When SrMgPdSi2 in I-4m2 is calculated with hybrid DFT (HSE06) (remark: doubtful: it includes the strain energy of another functional's geometry), the ΔEf is -0.58 eV/atom. We ran SevenNet-l3i5+D3(BJ) (machine-learned potential) on Pb3ZrTi2O9 in Pm and found that its ΔEf is -2.40 eV/atom. When Ca3LaGe2 in Pmc2_1 is calculated with DFT (r2SCAN), the ΔEf is -0.69 eV/atom. When BaAu5 in P6/mmm is calculated with r2SCAN+rVV10 (remark: doubtful: it includes the strain energy of another functional's geometry), the ΔEf is -0.34 eV/atom. When ordered Ag2Si0.5Ge0.5Te3 in Cm is calculated with DFT (r2SCAN), the ΔEf is -0.09 eV/atom. We ran MACE-MPA-0 (machine-learned potential) on TaNbSnO6 in C2 and found that its ΔEf is -2.59 eV/atom. We ran BEEF-vdW on ordered GaP0.2As0.4Sb0.4 in Cm (remark: doubtful: it includes the strain energy of another functional's geometry) and found that its ΔEf is -0.25 eV/atom. We ran MACE-MPA-0 (machine-learned potential) on Sc8ZnCuSe2S4 in C2/m and found that its ΔEf is -1.38 eV/atom.